First-principles data

* CsAs4F13 (space group I-4, no. 82), S substituting for F (site 2 of 4), 1 in 26: DFT (PBEsol) net spin magnetic moment per cell 1 Bohr magnetons, maximum spin magnetic moment on a single atom 0.291 Bohr magnetons
* Ta2O5 (space group C2/m, no. 12), N substituting for O (site 1 of 3), 5% N: DFT (PBE) net spin magnetic moment per cell 1 Bohr magnetons, maximum spin magnetic moment on a single atom 0.503 Bohr magnetons
* GeSi2N4 (space group Pm, no. 6), neutral Si monovacancy (site 4 of 4), 28-atom cell: DFT (PBEsol) net spin magnetic moment per cell 3.996 Bohr magnetons
* ordered In0.5Ga0.5As0.25Sb0.75 (space group P1, no. 1), Ti substituting for Ga (next to 4 Sb), 1 in 8: WC (remark: doubtful: the moment doesn't fit the electron count, so bands are partly filled on this k-mesh) net spin magnetic moment per cell 0.750 Bohr magnetons, maximum spin magnetic moment on a single atom 0.816 Bohr magnetons
* Co3Zn2O8 (space group P63mc, no. 186), neutral Zn-on-Co antisite, 26-atom cell: DFT (PBEsol) (remark: doubtful: the moment doesn't fit the electron count, so bands are partly filled on this k-mesh) net spin magnetic moment per cell 6.871 Bohr magnetons, maximum spin magnetic moment on a single atom 0.880 Bohr magnetons
* Ba2CoWO6 (space group Fm-3m, no. 225), In substituting for Co, 1 in 4: DFT (PBEsol) net spin magnetic moment per cell 8.001 Bohr magnetons, maximum spin magnetic moment on a single atom 2.453 Bohr magnetons
* ordered Ga0.75Al0.25N (space group Pm, no. 6), Pb substituting for Al, 1 in 4: DFT-LDA net spin magnetic moment per cell 0.926 Bohr magnetons, maximum spin magnetic moment on a single atom 0.183 Bohr magnetons
* ordered MgI0.75Br1.25, S substituting for I (site 2 of 3) in a sheet, 11.1% S: r²SCAN+rVV10 net spin magnetic moment per cell 1 Bohr magnetons, maximum spin magnetic moment on a single atom 0.435 Bohr magnetons
* KLiMnO2 (space group C2/m, no. 12), Fe substituting for Mn, 1 in 6: PBE+U net spin magnetic moment per cell 29 Bohr magnetons, maximum spin magnetic moment on a single atom 4.481 Bohr magnetons
* BN (space group P-6m2, no. 187), C substituting for N (site 2 of 2), 12.5% C: rev-vdW-DF2 net spin magnetic moment per cell 0.998 Bohr magnetons, maximum spin magnetic moment on a single atom 0.273 Bohr magnetons
* cotunnite-type PbF2, In substituting for Pb, 12.5% In: r2SCAN meta-GGA net spin magnetic moment per cell 1 Bohr magnetons, maximum spin magnetic moment on a single atom 0.471 Bohr magnetons
* MgIn2S4 (space group I41/amd, no. 141), Sb substituting for S, 1 in 16: DFT (PBEsol) (remark: doubtful) net spin magnetic moment per cell 0.220 Bohr magnetons, maximum spin magnetic moment on a single atom 0.049 Bohr magnetons
* AlB3N4 (space group Cm, no. 8), Si substituting for N (site 5 of 8), 6.25% Si: DFT (PBE) (remark: doubtful) net spin magnetic moment per cell 0.124 Bohr magnetons, maximum spin magnetic moment on a single atom 0.024 Bohr magnetons
* Li8TiO6 (space group P63cm, no. 185), neutral F interstitial, 30-atom cell: DFT (PBEsol) net spin magnetic moment per cell 1 Bohr magnetons, maximum spin magnetic moment on a single atom 0.430 Bohr magnetons
* beta-Ge3N4, C substituting for N (site 1 of 2), 6.25% C: DFT (PBE) net spin magnetic moment per cell 1 Bohr magnetons, maximum spin magnetic moment on a single atom 0.840 Bohr magnetons
* Sr6AlGaN6 (space group P-6), Si substituting for N (next to 1 Ga), 1 in 12: AM05 net spin magnetic moment per cell 1 Bohr magnetons, maximum spin magnetic moment on a single atom 0.180 Bohr magnetons